Computed values

[HSE06] Ta3Mo2Fe [P4/mmm]: DOS near EF (about ±0.2 eV) = 0.528 states/eV per atom, spin polarisation near the Fermi level = 14.75 %, maximum spin magnetic moment on a single atom = 2.471 μB
[HSE06] Hf2TiIrO8, (010) film, about 10 Å thick ({110} on the underlying tetragonal axes), with S for the outermost O: DOS near EF (about ±0.2 eV) = 0.067 states/eV per atom, spin polarisation near the Fermi level = -100 %, maximum spin magnetic moment on a single atom = 0.451 μB